[r²SCAN+rVV10] F-43m GaAs(100) on F-43m ZnSe(100), fit 2: valence-band edge of GaAs above that of ZnSe = 0.45 eV [experiment: the interface of GaAs with ZnSe: valence band offset 1 eV (in size, film, (001) face, Ga-rich interface, Ga/As XPS intensity ratio 1.5)]